Computed values

r2SCAN+rVV10 gives Li on Mg's site in Mg3CdTe4 (space group P-43m) (an ordered alloy) a N_unpaired (q = +1) of 0.0, a N_unpaired (q = 0) of 1 and a N_unpaired (q = -1) of 0.0.
HSE06 on r2SCAN geometries predicts that a Ga atom (bonded to 5 O; 3.64 Å from the defect) at an O vacancy with one H 2.9 Å away (charge -1; as H on metal; the missing O was bonded to 1 In and 2 Ga; the metals nearest to the vacant site are Ga at 1.4 Å, Ga at 1.6 Å, In at 2.2 Å, Ga at 2.8 Å and Ga at 3.5 Å) in amorphous In-Ga-Zn oxide (In:Ga:Zn = 2:3:1) (remark: such values missed their lab check; a learned potential made the glass; metals trap two of the electrons, and in HSE06 such forms are almost never as stable as charge +1) has a ⁷¹Ga quadrupolar coupling constant C_Q of -15.5 MHz.
binary-encounter-Bethe (BEB) theory on Hartree-Fock orbitals with an ωB97M-V threshold predicts that gaseous Fe(CO)4(N2) (name: tetracarbonyl(dinitrogen)iron) (remark: not checked against measurements; its ionization threshold is unsure) has a maximum of the total ionization cross section σ_ion(E) for electron collisions of 15.7 Å² and an E(σ_max) for electron-impact ionization of 104 eV.
ωB97M-V/C-PCM//B3LYP-D4 gives the aqueous oxidation of the Si-Si bond of SiH2-Si on an edge of a ten-atom cage cut from silicon and capped with H, as on a (100) face (a cluster model of silicon) by H2SO5 (3 further explicit waters, etchant at 1 mol/L, its parts already together, one-step oxidation) (remark: this method missed its lab check; the change with temperature is unreliable; another saddle is lower in this method) a log10 of the pseudo-first-order Eyring rate constant per bond in s⁻¹ at 80 °C and 1 mol/L preassociated etchant of -13.1 and a log10 of the pseudo-first-order Eyring rate constant per bond in s⁻¹ at 130 °C and 1 mol/L preassociated etchant of -11.1.
DFT (PBEsol) gives Al,Cl-codoped polar orthorhombic ZrO2 (Pca2₁) with Al on 6.25% of cation sites and Cl on 3.12% of anion sites (fully relaxed, one Zr30Al2O62Cl2 special quasirandom structure (SQS), single-domain, x_1 along the long axis and x_3 along P, with P referenced to fluorite) (remark: not checked against measurements) a piezoelectric tensor element e33 of -1.94 C/m², a piezoelectric tensor element e31 of -2.48 C/m², a piezoelectric tensor element e32 of -2.32 C/m², a piezoelectric tensor element e15 of -0.42 C/m² and a piezoelectric tensor element e24 of 0.62 C/m².
hybrid DFT (HSE06) predicts that vanadium at the titanium position in anatase (TiO2) (charge +2, spin 1/2, about C1 symmetry, nucleus: O with 2 Ti at 2.07 to 2.23 Å and 1 V at 2.09 Å, with the most spin) (remark: a lower, rearranged state exists) has an a_iso(¹⁷O) of -51.5 MHz, a uniaxial hyperfine constant b of the oxygen-17 nucleus (A∥ = a + 2b) of -130 MHz, a ¹⁷O CQ of -14.0 MHz, an electric field gradient asymmetry parameter of 0.26, an atomic spin population (Voronoi partitioning) of 0.890 electrons and a s contribution to the site's PAW-sphere spin magnetisation of 0.013 electrons.
r2SCAN+rVV10 on rescaled rev-vdW-DF2 geometries gives H absorbed at a subsurface interstitial site of the Mo/Si-terminated tetragonal MoSi2(110) surface (5 H adatoms per cell (9.3 nm⁻²), the most weakly bound one moved to its preferred subsurface site no deeper than 2.15 Å while the rest remain adsorbed) (remark: the same calculation in rev-vdW-DF2 missed its lab check on pure metals; reference state: metastable, as a structure with two adatoms bonded lies lower) an energy referenced to hydrogen adsorbed on the surface of 1.15 eV.
r2SCAN+rVV10 predicts that a single Co adatom on a single pseudomorphic layer of Ir on Rh(111) (remark: this method missed its lab check on metal adatoms; the program warned about an electronic state; the slab's magnetism may be an artefact; the added element's arrangement is assumed) has an E_ads (vs. isolated atom, negative = bound) of -4.083 eV.
PBE0-D3(BJ)//ωB97X-D3(BJ) gives the reactant complex of the gas-phase oxidative addition Ir(hfac)(CO)2 + N2H4 → Ir(hfac)(NH2)2(CO)2 (singlet; hfac: hexafluoroacetylacetonate) (remark: not checked against measurements) a H_rel (298 K, separated reactants as zero) of -34.9 kJ mol⁻¹.
ωB97M-V/SMD//B3LYP-D4 predicts that the aqueous oxidation of the Si-Si bond of Si(OH)3-SiH2BH3⁻ (a cluster model of boron-doped silicon) by peracetic acid (3 further explicit waters, etchant at 1 mol/L, multistep oxidation) (remark: this method missed its lab check; the change with temperature is unreliable) has an overall free-energy barrier ΔG‡ (80 °C, largest climb from the reactants or any earlier minimum) of 102.4 kJ mol⁻¹ and a common logarithm of the transition-state theory (TST) rate per bond per second in 1 molar etchant at 80 °C of -2.3.
r2SCAN+rVV10//rev-vdW-DF2 predicts that the reaction AlH(acac)* → Al(acac)* + H* on Al/Cu-terminated η2-CuAl(001) (axes b < c < a) (acac: acetylacetonate) (remark: this method puts whole depositions too far uphill) has a surface reaction energy ΔE, each adsorbate in its own cell of 0.76 eV.
hybrid DFT (HSE06) predicts that niobium at the hafnium position neighboring hydrogen at an interstitial site (Nb_Hf–H_i) in monoclinic HfO2 (space group P21/c, monoclinic) (charge -1, spin 1/2, about C1 symmetry, nucleus: O with 3 Hf at 2.08 to 2.22 Å, 1 H at 2.14 Å and 1 Nb at 2.18 Å, 2.18 Å from the atom with the most spin) has an a_iso(¹⁷O) of 3.90 MHz, a uniaxial hyperfine constant b of the oxygen-17 nucleus (A∥ = a + 2b) of -2.99 MHz, a ¹⁷O CQ of -1.42 MHz, an electric field gradient asymmetry parameter of 0.62, an atomic spin population (Voronoi partitioning) of 0.025 electrons and a PAW-sphere p spin population of the atom of 0.004 electrons.
r2SCAN + T-matrix and Boltzmann transport predicts that nickel at the gallium position (Ni_Ga) in zinc-blende GaAs (space group F-43m, cubic) (1×10^20 uncharged defects per cm³, each with 3 unpaired electrons) (remark: this method missed its lab check; leaves out scattering by the defect's spin or reorientation) has an average phonon-defect scattering rate at 0.5 THz of 0.018 ns⁻¹, an average phonon-defect scattering rate at 1 THz of 0.30 ns⁻¹, an average phonon-defect scattering rate at 1.5 THz of 1.6 ns⁻¹, an average phonon-defect scattering rate at 2 THz of 6.7 ns⁻¹, an average phonon-defect scattering rate at 3 THz of 18 ns⁻¹ and an average phonon-defect scattering rate at 4 THz of 5.7 ns⁻¹.
r2SCAN+rVV10//rev-vdW-DF2 predicts that the decomposition of chemisorbed or physisorbed CH3CH2CH2CH to surface-bound CH3CH2CH2C and H on Al/Ru-terminated RuAl(110) (remark: not checked against measurements; the slab's lower magnetic state isn't used) has a surface reaction energy ΔE, each adsorbate in its own cell of -0.88 eV.
RPBE//rev-vdW-DF2 gives the reaction MoF* → Mo* + F* on Si-terminated Mo3Si(110) precovered with 5.9 F per nm² (periodic surface cell of 1.35 square nanometres) (remark: the barrier may be too high, as the path starts above the reactants' lowest state; the layer rearranges into a higher form than its reference, and a lower one may exist) a coverage-induced shift of the transition-state energy from its clean-surface value, both relative to the gas phase of 1.29 eV.
PBEsol on r2SCAN+rVV10 geometries predicts that perovskite BaZrO3:Cd (1 Cd_Ba per 8 f.u.) (σ = 0, Pm, pseudocubic axes sorted a ≤ b ≤ c) (remark: not checked against measurements) has an avg. Ba Born effective charge (BEC, aa component) of 2.70 e, an average Born dynamical charge of Ba along b of 2.75 e, an average c-axis Born charge of barium of 2.73 e, an avg. Cd Born effective charge (BEC, aa component) of 2.61 e, an average Born dynamical charge of Cd along b of 2.67 e and an average c-axis Born charge of cadmium of 2.26 e.